Crystal  Symmetry  Theory  Result
Y2Ge2O7  P-1  r²SCAN  average Bader volume of Y 12.5 Å3; average Bader volume of Ge 7.8 Å3; average Bader volume of O 14.4 Å3
LaZn  Pnma  r²SCAN  average Bader volume of La 28.3 Å3; average Bader volume of Zn 26.0 Å3
NbRuGe  P-62m, no. 189  r²SCAN  average Bader volume of Nb 14.1 Å3; average Bader volume of Ru 16.9 Å3; average Bader volume of Ge 15.1 Å3
Rh2HfGa  P4/mmm, no. 123  r²SCAN  average Bader volume of Rh 18.1 Å3; average Bader volume of Hf 12.0 Å3; average Bader volume of Ga 13.1 Å3
Ti4MnIr5  P4/mmm, no. 123  r²SCAN  average Bader volume of Ti 8.7 Å3; average Bader volume of Mn 10.2 Å3; average Bader volume of Ir 20.6 Å3
RhPdZnAl  P4mm, no. 99  r²SCAN  average Bader volume of Rh 19.3 Å3; average Bader volume of Pd 18.7 Å3; average Bader volume of Zn 11.0 Å3; average Bader volume of Al 5.4 Å3
SrCaAu2Al2  P-3m1, no. 164  r²SCAN  average Bader volume of Sr 20.3 Å3; average Bader volume of Ca 13.1 Å3; average Bader volume of Au 38.6 Å3; average Bader volume of Al 16.1 Å3
Zr3CSbN  P-3m1  r²SCAN  average Bader volume of Zr 13.2 Å3; average Bader volume of C 14.9 Å3; average Bader volume of Sb 27.9 Å3; average Bader volume of N 13.1 Å3
ScCo3Al2  P-3m1, no. 164  r²SCAN  average Bader volume of Sc 9.3 Å3; average Bader volume of Co 17.6 Å3; average Bader volume of Al 6.7 Å3
LaZnInTe3  P21/m, no. 11  r2SCAN+rVV10  average Bader volume of La 23.4 Å3; average Bader volume of Zn 16.4 Å3; average Bader volume of In 30.2 Å3; average Bader volume of Te 44.1 Å3
Y2NiRh  P4/mmm, no. 123  r²SCAN  average Bader volume of Y 15.1 Å3; average Bader volume of Ni 22.0 Å3; average Bader volume of Rh 26.2 Å3
Ag2Zn3Al4  P3m1, no. 156  r²SCAN  average Bader volume of Ag 18.3 Å3; average Bader volume of Zn 15.9 Å3; average Bader volume of Al 15.0 Å3
RhPt3Sb8  R-3, no. 148  r²SCAN  average Bader volume of Rh 19.5 Å3; average Bader volume of Pt 22.9 Å3; average Bader volume of Sb 23.1 Å3
PaOI  R-3m, no. 166  r2SCAN+rVV10  average Bader volume of Pa 21.2 Å3; average Bader volume of O 11.8 Å3; average Bader volume of I 40.9 Å3
Li3PmBi2  P-3m1, no. 164  r²SCAN  average Bader volume of Li 4.0 Å3; average Bader volume of Pm 22.5 Å3; average Bader volume of Bi 53.2 Å3
CeHSe  P63/mmc, no. 194  r²SCAN  average Bader volume of Ce 19.6 Å3; average Bader volume of H 8.1 Å3; average Bader volume of Se 29.3 Å3
SrO  Pm-3m  r²SCAN  average Bader volume of Sr 15.2 Å3; average Bader volume of O 14.7 Å3
Ta2RuB2  P4/mbm, no. 127  r²SCAN  average Bader volume of Ta 12.0 Å3; average Bader volume of Ru 15.5 Å3; average Bader volume of B 9.7 Å3
Ba2ZnTeO6  Fm-3m, no. 225  r²SCAN  average Bader volume of Ba 21.1 Å3; average Bader volume of Zn 8.8 Å3; average Bader volume of Te 8.4 Å3; average Bader volume of O 12.6 Å3
Y2In2Al  P4/mbm  r²SCAN  average Bader volume of Y 18.4 Å3; average Bader volume of In 32.5 Å3; average Bader volume of Al 24.9 Å3
Yb2AmNbO6  Pc, no. 7  r²SCAN  average Bader volume of Yb 13.2 Å3; average Bader volume of Am 18.9 Å3; average Bader volume of Nb 9.2 Å3; average Bader volume of O 13.2 Å3
AgInSe2  R-3m, no. 166  r²SCAN  average Bader volume of Ag 19.5 Å3; average Bader volume of In 17.0 Å3; average Bader volume of Se 26.9 Å3
Zr5InSb3  P63/mcm, no. 193  r²SCAN  average Bader volume of Zr 16.9 Å3; average Bader volume of In 23.6 Å3; average Bader volume of Sb 29.8 Å3
Sr5Ru2N6  C2/c, no. 15  r²SCAN  average Bader volume of Sr 18.7 Å3; average Bader volume of Ru 15.4 Å3; average Bader volume of N 17.6 Å3